DFT results

Crystal; Symmetry; System; Method; Remark; Result
Ba4O3; P-43m; phosphorus at the oxygen position (P_{O}), 1 in 12; r²SCAN; -; calculated HOMO-LUMO energy gap ΔE_HL 0.000 eV
V6IrAu; Pm-3; neutral boron at an interstitial site (B_{i}), 32-atom cell; r²SCAN; -; density of states within about 0.4 eV of the Fermi energy 0.974 states/eV per atom
corundum-type In2S3; -; (11-20) surface plane, 6.6 Å film; HSE12s; -; conduction band minimum below the vacuum level 5.0 eV
MnAl5; P-62m; (10-10) surface plane, 16.2 Å film; r²SCAN; -; specific surface energy 1.4 J m-2
Pb2TiNbO6; P4/mmm; Sb substituting for Pb, 1 in 8; r2SCAN+SOC; -; density of states within about 0.4 eV of the Fermi energy 0.371 states/eV per atom
Ag2Cu; P3m1; -; MS-B86bl; -; density of states within about 0.4 eV of the Fermi energy 0.273 states/eV per atom
MgTl2SnS4; I-42m; bismuth at the tin position (Bi_{Sn}), 1 in 4; WC; -; "total spin magnetic moment of the cell 0.968 μ_B; highest spin moment of any atom 0.194 μ_B"
Ni3PdGe4; Cc; -; r2SCAN+rVV10; -; density of states within about 0.4 eV of the Fermi energy 0.306 states/eV per atom
RbSrSb; P4/nmm; -; HSEsol; -; calculated lowest direct bandgap 1.764 eV
CdHg3ZnTe5; C2; Ga substituting for Hg (site 2 of 3), 1 in 9; HSE; -; "calculated widest DOS gap near the Fermi level E_F 0.450 eV; calculated HOMO-LUMO energy gap ΔE_HL 0.000 eV"
Zr6AlGa2N3; C2/m; -; HSEsol; -; calculated band-gap energy 0.0 eV
Ta2Mo; P-3m1; (10-10) surface, 11.9 Å film; HSE; -; workfunction 4.0 eV
La6AgAu3; Amm2; -; r2SCAN+D3(BJ)-ATM; -; E_f -0.5 eV/atom
CaMnSb2; P4/nmm; (100) surface plane, 10.7 Å film; HSE; not the ground state; calculated band-gap energy 0.0 eV
In2GaAlTe4; I-42m; (100) surface, 4.1 Å film; N12; doubtful: it includes the strain energy of another functional's geometry; specific surface energy 0.1 J m-2
1T-Ta2CS2; P-3m1; -; TM; doubtful: it includes the strain energy of another functional's geometry; E_f -1.1 eV/atom